compound & symmetry & system & experiment & functional & remark & result \\
\hline
cubic Ir1 Mo3 & #223 & Hf$_{\mathrm{Mo}}$ defect, 8.33% Hf doping & - & r2SCAN meta-GGA & doubtful & DOS within ~0.4 eV of E$_F$ 1.046 states/eV per atom \\
tetragonal In1 Sr2 Zn7 & #115 & - & - & BEEF-vdW & - & DOS within ~0.4 eV of E$_F$ 0.485 states/eV per atom \\
orthorhombic Fe5 Sn3 & #65 & - & Fe5 Sn3 (B8_2, P63/mmc): ordered moment 2.1 μB (for Fe, 77 K) & r2SCAN meta-GGA & - & DOS within ~0.4 eV of E$_F$ 0.684 states/eV per atom; near-E$_F$ spin polarization -60.59 %; maximum local spin moment 2.912 μB \\
rhombohedral Ba3 O9 Ti4 & #166 & Cs$_{\mathrm{Ba}}$ defect (12-fold site), 1-in-6 replacement & - & GAM & - & DOS within ~0.4 eV of E$_F$ 0.326 states/eV per atom; near-E$_F$ spin polarization 70.35 %; total magnetic moment per cell 6.955 μB; maximum local spin moment 0.801 μB \\
tetragonal Hf2 Nb1 Sb1 & #123 & Ta$_{\mathrm{Nb}}$ defect, 1-in-8 replacement & - & HSE06 hybrid DFT & - & DOS within ~0.4 eV of E$_F$ 0.497 states/eV per atom \\
rhombohedral ordered In$_{0.75}$Ga$_{0.25}$P$_{0.25}$Sb$_{0.75}$ & #160 & neutral Ga$_{\mathrm{i}}$ defect, 32-atom simulation cell & - & HSE06 hybrid DFT & - & DOS within ~0.4 eV of E$_F$ 0.132 states/eV per atom \\
tetragonal Au1 Ca2 Cu1 & #123 & - & - & r2SCAN meta-GGA & - & DOS within ~0.4 eV of E$_F$ 0.622 states/eV per atom \\
tetragonal Co3 Fe3 Ni2 Pt2 & #99 & - & - & r2SCAN meta-GGA & - & DOS within ~0.4 eV of E$_F$ 0.591 states/eV per atom; near-E$_F$ spin polarization -55.17 %; maximum local spin moment 3.116 μB \\
ScFe12 & Immm & - & - & OFR2 & - & DOS within ~0.4 eV of E$_F$ 0.857 states/eV per atom; near-E$_F$ spin polarization -17.46 %; maximum local spin moment 2.666 μB \\
Sn4Si4CGe7 & Pm & neutral Sn vacancy (site 2 of 4), 32-atom cell & - & DFT (PBEsol) & - & DOS within ~0.4 eV of E$_F$ 0.220 states/eV per atom \\
monoclinic Ca3 Cu7 Ga2 & #12 & neutral v$_{\mathrm{Ca}}$ defect (20-fold site), 36-atom simulation cell & - & r2SCAN meta-GGA & - & DOS within ~0.4 eV of E$_F$ 0.435 states/eV per atom \\
tetragonal As1 Ge2 La4 & #122 & Ga$_{\mathrm{Ge}}$ defect, 1-in-8 replacement & - & DFT-LDA & - & DOS within ~0.4 eV of E$_F$ 0.706 states/eV per atom \\
tetragonal Al2 Ba1 Ge2 & #139 & - & - & r2SCAN meta-GGA & - & DOS within ~0.4 eV of E$_F$ 0.204 states/eV per atom \\
tetragonal Mg1 Pt4 Sc5 & #123 & neutral v$_{\mathrm{Sc}}$ defect (site 2 of 3), 40-atom simulation cell & - & r2SCAN+SOC & doubtful: a label or description may not fit the structure that was computed & DOS within ~0.4 eV of E$_F$ 0.630 states/eV per atom \\
PtNi4CuAl6 & P4mm & neutral Ni vacancy (site 1 of 4), 24-atom cell & - & r2SCAN meta-GGA & - & DOS within ~0.4 eV of E$_F$ 0.344 states/eV per atom \\
hexagonal In1 O2 Ti4 Zn1 & #187 & - & - & r2SCAN meta-GGA & - & DOS within ~0.4 eV of E$_F$ 0.662 states/eV per atom \\